DFT results

DFT (LDA) run on Ge7Si3 (R3m) (remark: doubtful: it includes the strain energy of another functional's geometry) finished: formation energy = 0.04 eV/atom
PET-MAD-S 1.6 (machine-learned potential) run on Nb2C (Pnma), P substituting for C, 1 in 8 finished: substitution energy = 0.51 eV
DFT (LDA) run on Sn2SSe (Pmc21), atomically thin sheet, 2L finished: electron effective mass = 0.15 m_e
PBEsol+D3(BJ) run on Al2CO(010) (Ima2), thickness t = 7.8 Å finished: electron affinity = 3.74 eV
DFT (LDA) run on TaW7N8 (Pm) finished: density of states within about 0.4 eV of the Fermi level = 0.468 states/eV per atom
DFT (PBE) run on Sc2AlN3 (I4/mmm), V_Sc× defect, 30-atom supercell finished: mean outward shift of the defect site's first shell of neighbours = 0.132 Å, largest shift of a host atom = 0.351 Å
DFT (PBEsol) run on KNaSe(110) (F-43m), thickness t = 12.9 Å finished: mean distance to the nearest neighbour = 3.033 Å, distance between the film's outermost nuclei = 10.83 Å, shortest distance between two atoms = 2.896 Å
PET-OMat-S (machine-learned potential) run on YSc2InN4 (I-4m2), S_N defect (next to 1 In, 3 Sc and 2 Y), 1 out of 16 finished: substitution energy = 0.93 eV
DFT (PBE) run on 3C-SiC, In_Si defect, 1 out of 16 (remark: doubtful: it includes the strain energy of another functional's geometry) finished: substitution energy = 4.29 eV
DFT (r2SCAN) run on GeSi2N4 (Imma), V_Ge× defect, 56-atom supercell finished: net spin moment of the cell = 4 μB, largest spin moment on one atom = 0.508 μB
HSE06@PBE run on InGaAlAs3 (Imm2) finished: computed band gap = 1.19 eV
r2SCAN+rVV10 run on 2H-PbI2, atomically thin sheet, 3L finished: electron affinity = 3.80 eV
HSE03 run on MgMnMo2N4(11-20) (P-3m1), thickness t = 7.1 Å finished: computed band gap = 0.00 eV
DFT (PBE) run on In3Ga2P3As2 (Cm) (remark: doubtful: the gap is so narrow that the bands may be inverted) finished: electron effective mass = 0.02 m_e
DFT (PBE) run on HfWCo2Si2 (Pmc21) finished: computed band gap = 0.00 eV
RPBE run on PbSi2(11-20) (P3m1), thickness t = 4.2 Å finished: ionization potential = 4.72 eV
PBEsol+D3(BJ) run on Cd2TeS (P-4m2) finished: transverse speed of sound in a polycrystal = 1.547 km/s, elastic Debye temperature = 170.0 K
DFT (PBE) run on vacancy-ordered double perovskite Cs2MoCl6 (Fm-3m), neutral Mo vacancy, 36-atom cell finished: density of states within about 0.4 eV of the Fermi level = 0.763 states/eV per atom, spin polarisation near the Fermi level = 48.58 %, net spin moment of the cell = 2.006 μB, largest spin moment on one atom = 0.602 μB
DFT (LDA) run on Rb2Mg2SbBi (P4mm), V_Bi× defect, 24-atom supercell finished: computed widest gap near the Fermi level = 0.483 eV, computed gap between filled and empty levels = 0.000 eV
WC run on PbCdTe2(11-20) (R-3m), thickness t = 8.8 Å (remark: doubtful: it includes the strain energy of another functional's geometry) finished: surface energy = 0.28 J/m2
DFT (PBE) run on ZrTiSi4(010) (Amm2), thickness t = 3.6 Å finished: density of states within about 0.2 eV of the Fermi level = 0.981 states/eV per atom
DFT (PBEsol) run on NiCu5 (C2/m) finished: shortest distance between two atoms = 2.489 Å
PET-OMAD-S (machine-learned potential) run on Sn3SeTe2 (P-3m1), (10-10) surface, 11.4 Å film finished: surface energy = 0.44 J/m2
revPBE+D3(BJ) run on NaCl-type CsBr finished: computed smallest direct gap = 4.757 eV [lab value: CsBr (CsCl type, Pm-3m): band gap 7.3 eV (mostly low-temperature values)]